| crystal | space group | system | method | remark | result |
|---|---|---|---|---|---|
| B$_2$Co$_2$O$_5$ | #2 | In-for-Co substitution (site 2 of 2), 1 in 8 | r2SCAN meta-GGA | - | total spin magnetic moment of the cell 20 Bohr magnetons; largest atomic spin magnetic moment 2.624 Bohr magnetons |
| chalcopyrite CuInS$_2$ | - | Ni-for-In substitution, 1 in 10 | DFT (PBEsol) | doubtful: the moment doesn't fit the electron count, so bands are partly filled on this k-mesh | total spin magnetic moment of the cell 2.184 Bohr magnetons; largest atomic spin magnetic moment 0.973 Bohr magnetons |
| Sr3Bi2 | R-3c | neutral H interstitial, 30-atom cell | r2SCAN meta-GGA | - | total spin magnetic moment of the cell 1 Bohr magnetons; largest atomic spin magnetic moment 0.316 Bohr magnetons |
| rhombohedral double perovskite Ba$_2$BiO$_6$Ta | - | Nb-for-Ba substitution, 1 in 6 | HLE17 | - | total spin magnetic moment of the cell 1.043 Bohr magnetons; largest atomic spin magnetic moment 0.338 Bohr magnetons |
| F$_6$NiPb | #148 | Bi-for-Pb substitution, 1 in 4 | DFT (PBEsol) | doubtful: the moment doesn't fit the electron count, so bands are partly filled on this k-mesh | total spin magnetic moment of the cell 7.67 Bohr magnetons; largest atomic spin magnetic moment 1.650 Bohr magnetons |
| TiSn2S6 | - | V substituting for Sn in a sheet, 25% V | DFT-LDA | - | total spin magnetic moment of the cell 0.948 Bohr magnetons; largest atomic spin magnetic moment 0.716 Bohr magnetons |
| Ca$_2$HfO$_4$ | #55 | Bi-for-Hf substitution, 1 in 4 | OFR2 | doubtful | total spin magnetic moment of the cell 0.499 Bohr magnetons; largest atomic spin magnetic moment 0.090 Bohr magnetons |
| AgCs$_2$NbSe$_4$ | #15 | Sb-for-Se substitution, 1 in 16 | SCAN+rVV10 | - | total spin magnetic moment of the cell 1.003 Bohr magnetons; largest atomic spin magnetic moment 0.262 Bohr magnetons |
| H$_6$IrNaPb | #216 | Mn-for-Ir substitution, 1 in 4 | r2SCAN meta-GGA | - | total spin magnetic moment of the cell 2 Bohr magnetons |
| 1T-PtS$_2$ | #164 | Fe-for-Pt substitution, 1 in 9 | DFT-LDA | doubtful: the moment doesn't fit the electron count, so bands are partly filled on this k-mesh | total spin magnetic moment of the cell 1.47 Bohr magnetons; largest atomic spin magnetic moment 1.195 Bohr magnetons |
| 2H-Ag | - | Fe substitutional, 1 in 36 | HISS | doubtful | total spin magnetic moment of the cell 3.776 Bohr magnetons |
| monoclinic AlNbO$_4$ | - | Cd-for-Nb substitution, 25% Cd | DFT-LDA | - | total spin magnetic moment of the cell 3 Bohr magnetons; largest atomic spin magnetic moment 1.019 Bohr magnetons |
| CdF$_6$NiRb$_2$ | #225 | neutral Cd on the Ni site, 40-atom cell | DFT (PBEsol) | not the ground state | total spin magnetic moment of the cell 6 Bohr magnetons; largest atomic spin magnetic moment 1.660 Bohr magnetons |
| Ga$_2$N$_4$SnZn | #82 | neutral Zn on the Sn site, 40-atom cell | N12 | doubtful: the moment doesn't fit the electron count, so bands are partly filled on this k-mesh | total spin magnetic moment of the cell 1.187 Bohr magnetons; largest atomic spin magnetic moment 0.139 Bohr magnetons |
| Nb$_3$Sb$_2$Te$_5$ | #217 | Pb-for-Sb substitution, 1 in 8 | vdW-DF2 | - | total spin magnetic moment of the cell 0.998 Bohr magnetons; largest atomic spin magnetic moment 0.167 Bohr magnetons |
| Br$_2$S$_2$Zr | - | Sb-for-S substitution (site 1 of 2) in a sheet, 25% Sb | DFT-LDA | - | total spin magnetic moment of the cell 1 Bohr magnetons; largest atomic spin magnetic moment 0.191 Bohr magnetons |